Simulation summary

According to r2SCAN meta-GGA, a (110) slab of Th$_3$Ni$_3$Ge$_4$ [I$\bar{4}$3d, no. 220] has a DFT-r2SCAN adsorption energy of atomic oxygen of -2.39 eV, a DFT-r2SCAN adsorption energy of atomic carbon of 2.20 eV and a carbon adsorption energy minus oxygen adsorption energy with the r2SCAN meta-GGA functional of 4.59 eV. At the r2SCAN meta-GGA level, the (100) surface of TbNi2Sb2 [P4/nmm] (no spin) shows a work function φ of 4.22 eV. At the r2SCAN meta-GGA level, antiperovskite Mg$_3$AsN shows a shear modulus μ of 80 GPa and a modulus of elasticity of 188 GPa. At the r2SCAN meta-GGA level, HfTiCN [R3m, no. 160] shows a magnetization M of 0.00 μB per atom. At the band alignment in G0W0 (on r2SCAN's bands) level, a (010) slab of RbBi$_5$Nb$_4$O$_{18}$ [Cm, no. 8] (remark: from the mean of two faces 2.8 eV apart) shows an ionisation energy of the most stable surface (G₀W₀) of 6.47 eV and an electron affinity χ at the G_0W_0 level of 2.21 eV. According to the study of a defect (r2SCAN, against HSE06's band edges), interstitial Mg in MgBeSn2P4 [I-4] has a formation energy of the defect with the Fermi level at mid-gap, under growth conditions that favour it of 2.00 eV and an interstitial E$_f$ at E$_F$ = E$_g$/2 (elemental chemical potential) of 0.78 eV. According to r2SCAN+rVV10, Y4BeI5 [C2/m] has a volume per atom of 32.4 Å³ per atom. At the r2SCAN meta-GGA level, sodium at an interstitial site (Na$_{i}$) in Zn$_3$N$_2$ [Ia$\bar{3}$, no. 206] (remark: may include the filling of a band) shows an insertion voltage for a single Na atom of -1.94 V. At the r2SCAN meta-GGA level, a (111) slab of Ta$_4$Ni$_2$C [Fd$\bar{3}$m, no. 227] shows a r2SCAN E$_{ads}$(NH$_3$, molecular) of -1.59 eV. At the HSE06 hybrid DFT level, La10Bi8O27 [P1] shows an enthalpy of formation of -2.50 eV/atom. According to HSE06 hybrid DFT, Rb$_2$AgErCl$_6$ [Fm$\bar{3}$m, no. 225] (remark: 4f levels left out) has a theoretical direct gap E$_g$^dir of 5.71 eV. According to r2SCAN meta-GGA, La$_2$Rh$_4$Bi$_3$ [Cmce, no. 64] has a mass density of 11.01 g/cm3, an energy relative to competing phases of 44 meV per atom, a cohesion energy of 4.64 eV/atom and a DOS(E$_F$) of 0.63 per eV per atom.